Computed values

When LiCu2VSe3S (space group Cm) is calculated with DD-r2SCANH, the calculated bandgap is 2.17 eV. Measurements on BiSBr (Pnma) find an optical gap of 1.96 eV (optical absorption). When BiSBr (space group P21/m) is calculated with GW (G0W0@PBE), the calculated bandgap is 2.39 eV. We ran MS2 on ordered Al0.75Ga0.25Te0.25Se0.5S0.25 (space group Pm) and found that its calculated bandgap is 1.48 eV. We ran GLLB-SC on sinoite (Si2N2O) (under biaxial strain of +3% in the (001) plane) and found that its calculated bandgap is 7.59 eV.